Simulation summary

Calculations on the (0001) face of Ag14Pd3Ba2 (R-3m) with DFT (r2SCAN) yield a surface energy γ of 0.93 J m⁻².
Calculations on the (110) face of Mg2CaF6 (C2/m) with DFT (r2SCAN) yield a surface energy γ of 0.59 J m⁻².
Calculations on the (110) face of CuAu-ordered In0.5Ga0.5Sb with r2SCAN+rVV10 yield a surface energy γ of 0.71 J m⁻².
With DFT (r2SCAN), we obtain for the (101) face of ordered Ta0.5Nb0.5N (Imm2) a surface energy γ of 2.95 J m⁻².
Calculations on the (010) face of Bi17GdTe17Se18S (Cm) with r2SCAN+rVV10 (remark: perhaps lowered by a distortion) yield a surface energy γ of 0.50 J m⁻².
Calculations on the (111) face of Tc2VAs (Fm-3m) with r2SCAN+rVV10 yield a surface energy γ of 2.54 J m⁻².
With DFT (r2SCAN), we obtain for the (001) face of FeMn3 (Pmmm) a surface energy γ of 1.74 J m⁻².
With r2SCAN+rVV10, we obtain for the (111) face of inverse perovskite InLa3O a surface energy γ of 1.18 J m⁻².
With r2SCAN+rVV10, we obtain for the (010) face of OsSbSe (P21/c) a surface energy γ of 1.45 J m⁻².
With r2SCAN+rVV10, we obtain for the (0001) face of ordered Ga0.2Al0.8N (R3m) (remark: may be polar) a surface energy γ of 3.56 J m⁻².
With DFT (r2SCAN), we obtain for the (311) face of Pd6Sr2Si (Fm-3m) a surface energy γ of 1.27 J m⁻².
With DFT (r2SCAN), we obtain for the (100) surface of Fe4Sb5Te3 (P1) a surface energy γ of 0.53 J m⁻².
With DFT (r2SCAN), we obtain for the (100) face of AlCuLi2P2 (P-4m2) a surface energy γ of 0.73 J m⁻².
Calculations on the (122) surface of Ca2Zr3O8 (P-1) with DFT (r2SCAN) yield a surface energy γ of 0.99 J m⁻².
Calculations on the (10-14) surface of Bi3B4Br5 (R3) with r2SCAN+rVV10 (remark: perhaps lowered by a distortion) yield a surface energy γ of 0.26 J m⁻².
With r2SCAN+rVV10, we obtain for the (011) surface of VO2F (P2/c) a surface energy γ of 0.23 J m⁻².